{"formula": "beta-Si₃N₄", "case": "vanadium substituting for Si, charge 0, spin 1/2, about Cs symmetry, nucleus: Si with 4 N at 1.72 to 1.73 Å, 3.08 Å from the atom with the most spin", "xc": "DD-PBE0 on HSE06 geometries", "remark": "the isotropic part lacks core polarization", "isotropic ²⁹Si hyperfine coupling a [MHz]": -15.1, "axial ²⁹Si hyperfine coupling b (A∥ = a + 2b) [MHz]": -1.40}
{"formula": "single nitrogen atom on the (0001) face of osmium", "xc": "RPBE", "remark": "the same calculation in r2SCAN+rVV10 missed its lab check on barriers", "hopping diffusion barrier in the easiest direction [eV]": 0.930}
{"formula": "interstitial O near the interface of amorphous HfO2 on amorphous InGa3Zn2O8", "case": "0.0 Å into the amorphous HfO2 from interface 2, bonded to 2 O at charge +2, bonded to 2 Hf + 1 In + 1 Zn at charge -2", "xc": "hybrid DFT (HSE06)", "remark": "one site in one model; the defect moves or rebonds away from this site; its depth differs with its charge; this method missed its lab check", "transition level above valence band of amorphous InGa3Zn2O8 (+1/0) [eV]": 1.03, "transition level below conduction band of amorphous InGa3Zn2O8 (+1/0) [eV]": 1.83, "transition level above valence band of amorphous HfO2 (+1/0) [eV]": 0.97, "transition level below conduction band of amorphous HfO2 (+1/0) [eV]": 4.59}
{"formula": "reaction Al(C2H5)2(hfac)* → Al(C2H5)(hfac)* + C2H5* on Al/Cu-terminated η2-CuAl(001) (axes b < c < a)", "case": "hfac: hexafluoroacetylacetonate", "xc": "RPBE//rev-vdW-DF2", "remark": "this method puts whole depositions too far uphill", "reaction energy (each species adsorbed separately) [eV]": -0.82}
{"formula": "bare TiN(100)", "case": "Al atom (in AlCl2; bonded to 2 Cl, and to N and Ti of the surface) of the adsorbed product of the step AlCl3 → AlCl2* + Cl*, coverage 0.86 per nm²", "xc": "r2SCAN+rVV10", "remark": "the product may have lower forms", "shortest bond length Al-Cl [Å]": 2.20, "longest bond length Al-Cl [Å]": 2.21, "bond length Al-N (to the surface) [Å]": 2.00, "bond length Al-Ti (to the surface) [Å]": 2.55, "height above the adsorbate-free surface's top heavy atom [Å]": 1.9}
{"formula": "a single Pt adatom on Ag(110)", "xc": "transition-state theory on RPBE with r2SCAN+rVV10's prefactor", "remark": "the same calculation in r2SCAN+rVV10 missed its lab check on barriers; the adatom is metastable, as it's lower once it enters or rearranges the surface", "rate per path of hopping in the second easiest direction (25 °C) [s⁻¹]": 6.1e-15, "rate per path of hopping in the second easiest direction (100 °C) [s⁻¹]": 1.3e-09, "rate per path of hopping in the second easiest direction (250 °C) [s⁻¹]": 0.0015, "rate per path of hopping in the second easiest direction (400 °C) [s⁻¹]": 3.5}
{"formula": "decomposition of Si₂H₆* to SiH₃SiH₂* + H* over Co/Si-terminated CoSi(100) in the presence of coadsorbed PF₃ (4.3 nm⁻²)", "case": "A = 1.17 nm²", "xc": "r2SCAN+rVV10//rev-vdW-DF2", "remark": "the same calculation in rev-vdW-DF2 missed its lab check on clean surfaces' barriers; the slab's lower magnetic state isn't used", "activation barrier from the adsorbed reactant [eV]": 0.11, "reverse activation barrier from the separately adsorbed products [eV]": 0.26, "energy of the transition state relative to the gas-phase reactant [eV]": -1.19, "energy of the transition state less that on the clean surface, both relative to the gas [eV]": 1.27}
{"formula": "the reaction Ru(PF2)(PF3)2* → Ru(PF3)2* + PF2* on Ru(0001)", "xc": "harmonic transition-state theory on r2SCAN+rVV10//rev-vdW-DF2", "remark": "the same calculation in rev-vdW-DF2 missed its lab check on barriers; a ligand is bound by another atom than usual", "log10 of the backward rate constant in s⁻¹ (300 °C, per site at unit coverages)": 7.4}
{"formula": "anatase (TiO₂)", "case": "Mg substituting for Ti complexed with a H interstitial defect, spin-1/2 center with charge 0, near-Cs symmetry", "xc": "PBEsol on HSE06 geometries", "remark": "this charge is never the stable one", "net spin on all the H atoms [electrons]": 0.00, "net spin on all the Mg atoms [electrons]": 0.00, "net spin on all the O atoms [electrons]": 1.06, "net spin on all the Ti atoms [electrons]": -0.06}
{"formula": "amorphous In-Ga-Zn oxide (In:Ga:Zn = 3:2:1)", "case": "O atom (bonded to 2 In and 1 Ga at 1.86 to 2.09 Å), defect-free, quenched sample 6", "xc": "DFT (r2SCAN)", "remark": "such values missed their lab check; a learned potential made the glass", "quadrupole coupling C_Q of ¹⁷O [MHz]": 4.90, "field-gradient asymmetry η": 0.32}
{"formula": "a-InGaZnO (In:Ga:Zn = 10:1:1)", "case": "O atom (bonded to 3 In and 1 Ga; to 4 In without the defect; 2.38 Å from the defect) at an O vacancy (charge 0; the missing O was bonded to 2 Ga and 1 Zn; nearest metals Ga at 1.5 Å, Ga at 1.7 Å, Zn at 2.1 Å, Ga at 3.2 Å and In at 3.5 Å)", "xc": "DFT (r2SCAN)", "remark": "such values missed their lab check; a learned potential made the glass; it may ionize in a larger cell", "quadrupole coupling C_Q of ¹⁷O [MHz]": -2.55, "field-gradient asymmetry η": 0.50}
{"formula": "baddeleyite-type HfO₂", "case": "Al substituting for Hf complexed with Y substituting for Hf, charge -1, spin 1/2, about C1 symmetry, nucleus: Al with 6 O at 1.85 to 2.16 Å, part of the defect, 1.88 Å from the atom with the most spin", "xc": "PBEsol on HSE06 geometries", "remark": "this charge is never the stable one; the isotropic part lacks core polarization", "isotropic ²⁷Al hyperfine coupling a [MHz]": -11.4, "axial ²⁷Al hyperfine coupling b (A∥ = a + 2b) [MHz]": 0.77}
{"formula": "reaction NiCp(NO)* → Ni(NO)* + (Cp)* on Ni/Si-terminated NiSi(010) (axes b < a < c)", "xc": "rev-vdW-DF2", "remark": "this method missed its lab check; no saddle, and the path may rise further", "energy of the proposed path's top above the adsorbed reactant [eV]": 0.84, "energy of the proposed path's top relative to the gas-phase reactant [eV]": -2.00}
{"formula": "gaseous InCl(OiPr)", "case": "name: chloro(isopropoxo)indium", "xc": "binary-encounter-Bethe (BEB) theory on G0W0 levels//ωB97X-D3(BJ)", "remark": "not checked against measurements", "electron-impact ionization rate coefficient (Maxwellian electrons, kT = 2 eV) [m³/s]": 4.8e-16, "electron-impact ionization rate coefficient (Maxwellian electrons, kT = 3 eV) [m³/s]": 3.8e-15, "electron-impact ionization rate coefficient (Maxwellian electrons, kT = 5 eV) [m³/s]": 2.5e-14, "electron-impact ionization rate coefficient (Maxwellian electrons, kT = 10 eV) [m³/s]": 1.3e-13}
{"formula": "4H-SiC", "case": "Mg substituting for Si complexed with a Si-on-C antisite, on the quasi-cubic site of C and the quasi-cubic site of Si, net spin 0 μB at charge 0 and 1 μB at charge -1", "xc": "HISS + one-dimensional multiphonon theory with HSE06 coupling", "remark": "other routes probably dominate; such values missed their lab check badly, and real capture can be far faster", "direct multiphonon capture cross-section at 300 K (hole capture at charge -1) [cm²]": 7.8e-22}
{"formula": "migration of the B atom from a deeper site toward the Si-terminated (111) surface of NiSi₂", "case": "2.0 B atoms/nm², from the most stable subsurface site within 2.58 Å of the surface to the most stable surface site", "xc": "r2SCAN+rVV10 + harmonic transition-state theory on rescaled rev-vdW-DF2 geometries and vibrations", "remark": "not checked against measurements; a host atom moved far off its site; metastable, as a structure with a displaced host atom lies lower; a lower route may have been missed; a lower minimum on the inner side makes the barrier from there higher; rough, as the saddle is mainly a motion of other atoms; the saddle leads to a state with a displaced host atom", "log10 of the rate constant in s⁻¹ (200 °C)": 8.5, "log10 of the rate constant in s⁻¹ (300 °C)": 9.3, "log10 of the rate constant in s⁻¹ (400 °C)": 9.9}
{"formula": "4 layers of GaS stacked AbbA CaaC AbbA BccB (anion sites in capitals)", "case": "stacking written from the bottom layer up, anion sites capitalized", "xc": "HSE06-D3(BJ) on r2SCAN+rVV10 geometries", "remark": "not checked against measurements", "electrostatic potential step (vacuum above minus below) [mV]": -6.9, "out-of-plane 2D polarization (positive upward) [pC/m]": -0.061}
{"formula": "Zn₄SeS₃", "sg": "#215", "case": "La substituting for Zn, alloy with ordered site occupancies", "xc": "DD-RSH-CAM", "remark": "a charge may not be stable; the carriers may be the host's own; a further charge may be stable; this method missed its lab check", "highest stable charge [e]": 1}
{"formula": "elementary step SiH₂Cl₂* → SiH₂Cl* + Cl* on CoSi₂(111) (Si termination) with PF₃ pre-adsorbed at 1.8 per nm²", "case": "A = 1.12 nm²", "xc": "r2SCAN+rVV10//rev-vdW-DF2", "remark": "not checked against measurements", "reaction energy (each species adsorbed separately) [eV]": -0.73}
{"formula": "GaSb (F-43m) at 6.25% Te occupancy of the Sb site (1.1×10²¹ Te atoms per cm³)", "case": "non-SOC calculation, ordered array of charge-neutral dopants, undoped r2SCAN+rVV10 cell parameters", "xc": "HSE06 on r2SCAN geometries", "remark": "not checked against measurements", "Fermi level above the conduction band edge (undoped host with as many electrons in rigid bands) [eV]": 0.633, "density of states at the Fermi level (undoped host with as many electrons in rigid bands) [per eV per cm³]": 6.3e+21}
{"formula": "H transfer to the surface (Nb(CH₃)₃Cl₂* → Nb(CH₂)(CH₃)₂Cl₂* + H*) on the Si-terminated NbSi₂(10-12) slab with a preadsorbed I layer of 5.2 atoms nm⁻²", "case": "A = 1.53 nm²", "xc": "r2SCAN+rVV10//rev-vdW-DF2", "remark": "the same calculation in rev-vdW-DF2 missed its lab check on clean surfaces' barriers", "activation barrier from the adsorbed reactant [eV]": 1.29, "energy of the transition state relative to the gas-phase reactant [eV]": 0.60}
{"formula": "Ta", "sg": "P42/mnm", "case": "Fe migration by the interstitial mechanism", "xc": "DFT (r2SCAN)", "remark": "this method missed its lab check", "energy of the highest saddle above the substitutional guest [eV]": 3.02}
{"formula": "Hf(CH3O)(MeCp)2 adsorbed on Hf/N-terminated HfN(100)", "xc": "rev-vdW-DF2", "net Bader charge on the adsorbate [e]": -0.48, "work function change on adsorption (one adsorbate per 1.54 nm²) [eV]": -0.42, "highest harmonic wavenumber of the adsorbate [cm-1]": 3172}
{"formula": "excess boron atom in a-WN", "case": "in one cell, at the most stable site, with nearby atoms N 1.45, N 1.47, N 1.48, W 2.50, W 2.69, W 2.82, W 2.92 Å away, without zero-point energy", "xc": "PBEsol on rescaled r2SCAN geometries", "remark": "not checked against measurements; a most stable site has a host atom moved to another place, and a lower one may have been missed; a learned potential made the glass", "solution energy at the most stable site (per atom, from α-rhombohedral B) [eV]": -1.76}
{"formula": "shorted capacitor of wurtzite Al0.67Sc0.33N (0001) on Mo(110) and under Ru(0001)", "case": "8 cation planes thick, ordered alloy with zigzag chains of the rarer cation, bcc Mo and hcp Ru strained to fit the film, abrupt single-domain model, polarized away from the top interface, at the interface that the polarization points away from", "xc": "r2SCAN+rVV10", "remark": "not checked against measurements", "areal density of contacts from the film's Al to the electrode's Ru [per nm²]": 14.5, "shortest length of contacts from the film's Al to the electrode's Ru [Å]": 2.85, "mean length of contacts from the film's Al to the electrode's Ru [Å]": 2.98}
{"formula": "amorphous InGaZnO4", "case": "Ga atom (bonded to 4 O; 3.74 Å from the defect) at an O vacancy with one H 2.7 Å away (charge -1; as H on metal; the missing O was bonded to 1 In and 3 Zn; the metals nearest to the vacant site are In at 1.4 Å, Zn at 2.2 Å, Zn at 2.4 Å, Zn at 3.0 Å and In at 3.2 Å)", "xc": "DFT (r2SCAN)", "remark": "such values missed their lab check; a learned potential made the glass; metals trap two of the electrons, and in HSE06 such forms are almost never as stable as charge +1; includes a lasting rearrangement of the glass", "quadrupole coupling C_Q of ⁷¹Ga [MHz]": -21.5, "field-gradient asymmetry η": 0.59}
{"formula": "aqueous-phase ligand substitution step [Pd(C₃H₄N₂)(H₂O)₃]²⁺ + C₃H₄N₂ ⇄ [Pd(C₃H₄N₂)₂(H₂O)₂]²⁺ + H₂O", "case": "ligand, in any protonation state: imidazole", "xc": "LC-ωPBE-D3(BJ)/SMD//B3LYP-D4 with no outer waters", "remark": "the same calculation in ωB97M-V/SMD missed its lab check; the method's mean absolute error on like measurements is 10.4 log units", "log10 of the binding constant at 25 °C": 14.2}
{"formula": "Si dangling bond (backed by two O and one Si) with added S near the interface of SiO2 on Si0.75Ge0.25(110) strained to Si", "case": "a-SiO₂ side of interface 1, d = 1.4 Å", "xc": "hybrid DFT (HSE06)", "remark": "one site in one model; the site was built around H, so may be tight; a lower structure may be missing; the passivant also bonds to other atoms; not checked against measurements", "binding energy (positive if bound) relative to a free S atom (charge +1 before and after) [eV]": 2.98, "binding energy (positive if bound) relative to a free S atom (charge 0 before and after) [eV]": 3.19, "binding energy (positive if bound) relative to a free S atom (charge -1 before and after) [eV]": 4.77, "binding energy (positive if bound) relative to a free S atom (Fermi level at the VBM of Si0.75Ge0.25) [eV]": 3.19, "binding energy (positive if bound) relative to a free S atom (Fermi level at mid-gap of Si0.75Ge0.25) [eV]": 3.99, "binding energy (positive if bound) relative to a free S atom (Fermi level at the CBM of Si0.75Ge0.25) [eV]": 4.43}
{"formula": "the reactant complex of the gas-phase ligand exchange GaHF2 + BH3 → GaH2F + BH2F", "case": "singlet", "xc": "ωB97X-D3(BJ)", "B-F distance (bond that the reaction forms) [Å]": 3.37, "B-F Mayer bond order (bond that the reaction forms)": 0.00}
{"formula": "RhAl", "sg": "#221", "case": "Ag diffusing by the vacancy mechanism, replacing aluminum, with an aluminum-site vacancy as its partner", "xc": "DFT (r2SCAN)", "remark": "this method missed its lab check", "activation energy of diffusion at a fixed vacancy concentration [eV]": 2.70}
{"formula": "amorphous Ga2O3", "case": "reaction Ga-O + H2S → Ga-SH + H-O of one molecule with one Ga-O bond, at one 1.85 Å bond picked as typical, with the attacked Ga bonded to 5 O, and the leaving O to 2 Ga at an angle of 126° to the bond, before the molecule comes", "xc": "r2SCAN+rVV10", "remark": "a learned potential made the glass", "Bader charge of the attacked Ga [e]": 1.98, "Bader charge of the leaving O [e]": -1.27}
{"formula": "Si₅₂N₅₆H₁₆ model of Si-rich a-SiN:H with 13% hydrogen content", "case": "one Ar atom, at one cell's bottleneck, in a ring of 6 Si and 5 N atoms, centred 0.92 Å from the nearest atom of the undisturbed glass, closest contact Ar to N 2.52 Å", "xc": "PBE0-D3(BJ) on r2SCAN+rVV10 geometries", "remark": "not checked against measurements; the glass is a bond-switching model; bonds of the glass change", "barrier to permeation (highest point of the easiest path through the glass, relative to the free gas) [eV]": 5.53, "barrier to diffusion (highest point of the easiest path through the glass, relative to the lowest site) [eV]": 5.42}